DFT results

5-layer stack of InSe in AbbA BccB CaaC BccB CaaC stacking, sites lettered from the bottom, anions in capitals by optB86b-vdW (remark: not checked against measurements) => ⟨φ⟩_2 − ⟨φ⟩_1 (layer averages of the electrostatic potential at the atoms, numbered from the lowest layer) 11.5 mV, ⟨φ⟩_3 − ⟨φ⟩_2 (layer averages of the electrostatic potential at the atoms, numbered from the lowest layer) -6.3 mV, ⟨φ⟩_4 − ⟨φ⟩_3 (layer averages of the electrostatic potential at the atoms, numbered from the lowest layer) 10.7 mV, ⟨φ⟩_5 − ⟨φ⟩_4 (layer averages of the electrostatic potential at the atoms, numbered from the lowest layer) -30.2 mV